crystal  system  method  remark  Arrhenius activation energy referenced to the adsorbed state at 250 °C [eV]  log10 of the forward rate constant from the adsorbed state (s⁻¹) at 250 °C  log10 kr (reverse reaction, kr in s⁻¹) at 250 °C  log10 of the reactive sticking probability at 250 °C
amorphous SiO2 with 4.1 OH per nm²  reaction O-H* + Ru(EtCp)(NC4H4) → O-Ru(EtCp)* + pyrrole (Ru(EtCp)(NC4H4) = (ethylcyclopentadienyl)(pyrrolyl)ruthenium) at a full inhibitor layer of acetic acid (bound by AcOH + OH* → C2H3O2* + H2O; 3.4 per nm²), 1.45 nm² cell, gas at 10 Pa  transition-state theory on ωB97M-V//r²SCAN+rVV10  not checked against measurements; from a constrained structure, not a true saddle; one patch of a glass that a learned potential made; the slab has a lower form; with estimated vibrations  2.57  -13.0  0.4  -23.7